Simulation summary

Na₂TiNbSi₂O₈(PO₄) in Cc was studied in PBE0, where its total (electronic + ionic) dielectric constant equals 12.0.

Within r2SCAN, Nb₄NiGa in P4/mcc is found to have a formation energy from the elements of -0.24 eV per atom.

Nb₂Te₉ in P-1 (temperature: 300, bands: hse06, carriers: holes, doping: 19) was studied in r2SCAN's bands fitted to HSE06's (with spin-orbit coupling), where its HSE06+SOC band gap of the bands used equals 0.91 eV.

Y₃U₂Ru₄ in C2/m was studied in time-dependent r2SCAN, where its TDDFT principal electron energy-loss peak position equals 16.1 eV.

BaSrMgSb₂ in Cmc2₁ (temperature: 300, mass of: Sb, mass: 74.9) was studied in Boltzmann equation in r2SCAN+rVV10, with Sb's mass set to 74.9, where its orientation-averaged phonon thermal conductivity at 300 K from the Boltzmann transport equation using r²SCAN and a modified mass for one element equals 1.91 W/mK, its lattice thermal conductivity along the most conductive direction at 300 K (BTE, r2SCAN, atomic mass of one element changed) equals 2.49 W/mK, its r2SCAN BTE phonon thermal conductivity κph in the direction of poorest heat conduction at 300 K, with one element assigned a different mass equals 1.45 W/mK, its ratio of maximum to minimum directional lattice thermal conductivity at 300 K from the Boltzmann transport equation with r2SCAN and an altered atomic mass for one element equals 1.72, its orientationally averaged lattice thermal conductivity κl at 300 K with monoisotopic elements and mass substitution on one species (Peierls–Boltzmann equation, r2SCAN) equals 1.92 W/mK and its mean fractional linewidth ⟨Γ/ω⟩ at T = 300 K from the phonon BTE (r2SCAN, one element assigned a different mass) equals 1.67 %.

ZrSnTe4 in Cmc21 was studied in optB86b-vdW, where its calculated band gap Eg equals 0.07 eV.

Within HSE06, Th3OsTe2 in Pnma is found to have a formation energy from the elements of -1.08 eV per atom.

The (10-10) surface of Hf3Se2 in P63/mmc was studied in r2SCAN+rVV10, where its work function equals 4.14 eV.

Within r2SCAN, from the elastic constants, Ca(N3)2 in Fddd is found to have a polycrystalline longitudinal sound velocity of 6.21 km/s, a polycrystalline shear wave velocity vs of 3.41 km/s and an elastic Debye temperature of 469 K.

Within r2SCAN, CsErCdTe3 in Cmcm is found to have a formation energy from the elements of -1.29 eV per atom.

Cu₂CdSnSeS₃ in Cm was studied in TASK, where its calculated Eg^dir − Eg (TASK) equals 0.00 eV.

Within r2SCAN with independent particles and HSE06's gap, where absorption reaches 1 per μm, GaAlSb2 in R3m is found to have an E(α = 1 μm⁻¹) of 1.09 eV.

Mo₅Ge₃ in I4/mcm was studied in PBEsol, where its bulk modulus B0 equals 236 GPa.

Within r2SCAN+rVV10, Mn₂Pd₅Sn in Pbam is found to have a V/N of 15.3 A^3/atom.

Within r2SCAN, Sr₃Cu₂Si₃ in Cmcm is found to have a bulk modulus B0 of 55 GPa.

Ba₃MgSi₈ in R32 was studied in r2SCAN, where its bulk modulus B0 equals 57 GPa.

Within r2SCAN, RbSb in P2₁2₁2₁ (temperature: 600, carriers: holes, doping: 19) is found to have a P-wave modulus (AMSET input) of 20 GPa.

Within r2SCAN+rVV10, GaSb₂Te in P4/mmm is found to have a V/N of 27.3 A^3/atom.

CaNb₂O₄ in Pbcm was studied in HSE06, where its calculated minimum direct energy gap equals 2.35 eV and its calculated fundamental gap including spin–orbit effects equals 2.08 eV.

Within HSE06, Tl2Pt3SnS6 in P-3m1 is found to have a calculated band gap Eg of 1.79 eV.

CuBe₂AlTe₄ in I-42m was studied in HSE06+D3, where its formation energy from the elements equals -0.41 eV per atom.

AgCNTe in R3m was studied in HSE06, where its V/N equals 30.2 A^3/atom.

Within r2SCAN+rVV10 with the gap of HSE06, with independent particles, chalcopyrite copper indium telluride (gap: HSE06) is found to have a layer thickness d (OD = 3, λ = 193 nm) of 49 nm, a refractive index n of the film at 193 nm of 1.86 and a k_film(193 nm) of 2.18.

Within r2SCAN, Ac₆OsO₁₂ in R-3 is found to have a V/N of 17.6 A^3/atom.

Within r2SCAN, Ca₄IrO₆ in R-3c is found to have a mass per unit volume of 5.33 g/cm³, an E_hull (compound itself excluded from the hull) of 31 meV/atom, a crystal binding energy relative to isolated atoms of 5.54 eV per atom and a DOS at EF of 0.07 per eV per atom.

The (111) surface of Ti₃Mo₃B₄ in Amm2 was studied in r2SCAN, where its surface energy σ equals 3.36 J m-2.

cobalt antimony sulfide in P2₁3 (temperature: 600, carriers: electrons, doping: 19) was studied in r2SCAN, where its ratio of the maximum n-type power factor along the best axis to the worst-axis power factor at the same carrier concentration (AMSET, 600 K) equals 1.0, its peak dimensionless figure of merit for electron carriers at 600 K with an assumed phonon thermal conductivity κph equals 1.78, its deformation potential constant E1 for electrons equals 2.0 eV and its electronic dielectric constant supplied to AMSET equals 20.7.

Within r2SCAN, RhTiSbO₆ in P312 is found to have a phononic thermal conductivity κph parallel to the crystallographic a axis at 300 K from the BTE at the r2SCAN level of 25.08 W/mK, a κL along b at 300 K (r2SCAN, phonon BTE) of 25.08 W/mK, a κL,c(300 K) from DFT (r2SCAN) + phonon BTE of 35.09 W/mK, a phonon mean free path at which the normalized cumulative κL reaches 0.5 (BTE with r2SCAN, T = 300 K) of 112.0 nm, a r2SCAN-BTE orientationally averaged lattice thermal conductivity at 300 K in the isotopically pure limit of 28.59 W/mK and a Γ_4ph/Γ_total of heat-carrying phonons at 300 K (r2SCAN, BTE) of 3.2 %.

Within r2SCAN, Sr₅Nb₄O₁₅ in P-3c1 is found to have a phonon mean free path at which the normalized cumulative κL reaches 0.5 (BTE with r2SCAN, T = 300 K) of 8.3 nm and a Γ_4ph/Γ_total of heat-carrying phonons at 300 K (r2SCAN, BTE) of 16.1 %.

Within r2SCAN, SrSb4O11 in P6322 (temperature: 300) is found to have a lattice contribution to the thermal conductivity at 300 K, maximized over direction (Boltzmann equation, r2SCAN functional) of 11.04 W/mK, a r2SCAN-BTE orientationally averaged lattice thermal conductivity at 300 K in the isotopically pure limit of 8.29 W/mK, a Γ_4ph/Γ_total of heat-carrying phonons at 300 K (r2SCAN, BTE) of 4.4 %, a phonon mean free path at which the normalized cumulative κL reaches 0.5 (BTE with r2SCAN, T = 300 K) of 100.1 nm, a phononic thermal conductivity κph parallel to the crystallographic a axis at 300 K from the BTE at the r2SCAN level of 6.82 W/mK and a κL along b at 300 K (r2SCAN, phonon BTE) of 6.82 W/mK.

Within perturbation theory (r2SCAN), olivine-type calcium orthogermanate is found to have an electronic dielectric constant supplied to AMSET of 3.0.

Within r2SCAN, the (11-21) surface of Zr₆NiGa₂ in P-62m is found to have a surface energy σ of 1.73 J m-2.